Computed values

thallium indium uranium sulfide Tl2InUS4 (P2/m, No. 10)
functional: r2SCAN+rVV10
nearest-neighbour bond length d(In–S): 2.68 Å
nearest-neighbour bond length d(U–S): 2.75 Å
nearest-neighbour bond length d(Tl–S): 3.19 Å

Sc2ZrIn (P4/mmm)
functional: DFT-r2SCAN
shortest Sc–Sc distance: 3.19 Å
nearest-neighbour bond length d(Zr–In): 3.19 Å

C30H28S2 (P-1)
functional: r2SCAN+rVV10
nearest-neighbour bond length d(C–H): 1.08 Å
shortest C–C distance: 1.22 Å
nearest-neighbour bond length d(C–S): 1.72 Å

sodium protactinium plutonium selenide Na3PaPu2Se6 (C2/m, No. 12)
functional: r2SCAN+rVV10
nearest-neighbour bond length d(Pa–Se): 2.88 Å
nearest-neighbour bond length d(Pu–Se): 2.95 Å
nearest-neighbour bond length d(Na–Se): 3.00 Å

radium ruthenium fluoride Ra2RuF8 (C2/m, No. 12)
functional: DFT-r2SCAN
nearest-neighbour bond length d(Ru–F): 1.87 Å
nearest-neighbour bond length d(Ra–F): 2.64 Å

Co2Ni intermetallic (Pnma, No. 62)
functional: DFT-r2SCAN
shortest Co–Co distance: 2.45 Å
shortest Ni–Ni distance: 2.45 Å

Y3Pd4Sn4 intermetallic (Immm, No. 71)
functional: DFT-r2SCAN
nearest-neighbour bond length d(Pd–Sn): 2.70 Å
nearest-neighbour bond length d(Y–Sn): 3.13 Å
nearest-neighbour bond length d(Y–Pd): 3.18 Å

La3PTe2 (Immm, No. 71)
functional: r2SCAN+rVV10
nearest-neighbour bond length d(La–P): 2.96 Å
nearest-neighbour bond length d(La–Te): 3.18 Å

Zr2Ti3Al intermetallic (P-62c, No. 190)
functional: DFT-r2SCAN
shortest Ti–Ti distance: 2.74 Å
nearest-neighbour bond length d(Ti–Al): 2.85 Å
nearest-neighbour bond length d(Zr–Ti): 3.01 Å

SrLaMnFeO6 (Cm, No. 8)
functional: r2SCAN+U
nearest-neighbour bond length d(Mn–O): 1.90 Å
nearest-neighbour bond length d(Fe–O): 1.98 Å
nearest-neighbour bond length d(La–O): 2.46 Å
nearest-neighbour bond length d(Sr–O): 2.51 Å

scandium cobalt nickel boride ScCo2NiB (P4/mmm, No. 123)
functional: DFT-r2SCAN
nearest-neighbour bond length d(Co–B): 1.93 Å
nearest-neighbour bond length d(Ni–B): 1.94 Å
nearest-neighbour bond length d(Sc–Ni): 2.73 Å

iridium antimonide IrSb2 (P21/c, No. 14)
functional: DFT-r2SCAN
nearest-neighbour bond length d(Ir–Sb): 2.61 Å